First-principles data

At the r2SCAN+rVV10 level, the system of one Ne atom and an unsupported 1H-MoS2 monolayer with one vacant S site in its upper face (TS geometry for crossing the membrane) shows a deformation energy E_def of the sheet of 2.88 eV, a net magnetic moment of 0.00 Bohr magnetons, a size of the largest atomic moment that opposes the main one (in its PAW sphere) of 0.63 μB and a size of the largest atomic moment (in its PAW sphere) of 0.63 μB. According to harmonic transition-state theory on optB88-vdW//rev-vdW-DF2, the reaction chain-C6* → 2 CCC* on Mo(321) (chain-C6: a chain of bare carbon atoms) (remark: the same calculation in rev-vdW-DF2 missed its lab check on barriers) has a log10 k_fwd (s⁻¹) at 200 °C of 3.7, a log10 k_fwd (s⁻¹) at 300 °C of 5.4, a log10 k_fwd (s⁻¹) at 400 °C of 6.6 and a base-10 logarithm of the per-site reverse rate constant in s⁻¹ at 300 °C and unit coverages of 1.8.